Calculated properties

Compound  Space group  System  Method  Remark  Result
monoclinic HfO2  -  nearest-neighbor Y_Hf–C_O pair, lowest-energy configuration for each charge state  DD-r2SCAN  not checked against measurements  lowest principal value of the force dipole tensor at defect charge q = +3, Fermi level at the top of the valence band (positive when it dilates the crystal) 1.0 eV; second-largest principal value of the elastic dipole tensor Pij at q = +3 with the Fermi level at the valence band edge (positive sign for expansion) 13.9 eV; largest elastic dipole eigenvalue at charge +3, Fermi energy at the valence-band maximum (positive if the lattice expands) 21.3 eV
4H-SiC  P63mc  Ga on Si's site next to P on C's site, in its lowest form at each charge  DD-r2SCAN  not checked against measurements  lowest principal elastic dipole moment at charge 0 (positive sign: defect expands the lattice) 20.9 eV; intermediate eigenvalue of the elastic dipole tensor in charge state 0 (positive for lattice expansion) 23.5 eV; P1 in the 0 charge state (elastic dipole principal values ordered P1 ≥ P2 ≥ P3, positive for dilatation of the crystal) 23.5 eV
α-Al2O3  -  nearest-neighbor Zr_Al–Y_Al pair, lowest-energy configuration for each charge state  DD-r2SCAN  the supercell may bias an open shell's anisotropy; not checked against measurements  lowest principal value of the force dipole tensor at defect charge q = -1, Fermi level at the top of the valence band (positive when it dilates the crystal) 38.0 eV; second-largest principal value of the elastic dipole tensor Pij at q = -1 with the Fermi level at the valence band edge (positive sign for expansion) 51.4 eV; largest elastic dipole eigenvalue at charge -1, Fermi energy at the valence-band maximum (positive if the lattice expands) 62.1 eV
cubic Y2O3  Ia-3  Ca on Y's site next to Zr on Y's site, in its lowest form at each charge  HSE  the supercell may bias an open shell's anisotropy; not checked against measurements  lowest principal value of the force dipole tensor at defect charge q = -1, Fermi level at the top of the valence band (positive when it dilates the crystal) -4.3 eV; second-largest principal value of the elastic dipole tensor Pij at q = -1 with the Fermi level at the valence band edge (positive sign for expansion) -2.7 eV; largest elastic dipole eigenvalue at charge -1, Fermi energy at the valence-band maximum (positive if the lattice expands) 0.2 eV